1. LiLuPdSn (F-43m): r2SCAN+rVV10, averaged at 300 K mean hole mass 0.24 mₑ
2. perovskite barium zirconium trisulfide (Pnma): r2SCAN+rVV10, averaged at 300 K mean hole mass 1.68 mₑ
3. Hg2SeBr2 (I-4m2): a calculation of effective masses (r2SCAN on HSE06+D3's structure, without spin-orbit coupling) mean hole mass 0.86 mₑ, density-of-states mass of the electrons 0.14 mₑ, electron mass in the lightest direction 0.13 mₑ, electron mass in the heaviest direction 0.19 mₑ, electrons' distance to the next band at their edge 2.87 eV, density-of-states mass of the holes 1.68 mₑ
4. LaHfSbO6 (P312): a calculation of effective masses (r2SCAN on HSE06's structure, without spin-orbit coupling) mean hole mass 7.85 mₑ, density-of-states mass of the electrons 0.57 mₑ, electron mass in the lightest direction 0.53 mₑ, electron mass in the heaviest direction 0.73 mₑ, electrons' distance to the next band at their edge 1.61 eV, density-of-states mass of the holes 19.34 mₑ